DFT results

* MgOSr3 [No. 221]: DFT (LDA) D(E) averaged from about 0.4 eV below to about 0.4 eV above EF 0.690 states/eV per atom
* (1 0 1) Cu2Sc2Sn surface [No. 127], 7.8 Å thick layer: DFT (PBEsol) work function 3.27 eV
* GaGeIn2La6 [No. 22]: PET-MAD-S 1.6 (machine-learned potential) mean atomic volume 29.7 Å^3/atom
* Zr2FeAl3 [P63/mmc], Ni substituting for Al, 1 in 18: DFT (PBEsol) (remark: not the ground state; doubtful) a-axis length 5.184 Å, lattice parameter c 8.275 Å, average of the 12 shortest interatomic distances from the doping site 2.761 Å, relative change in mean atomic volume -0.932 %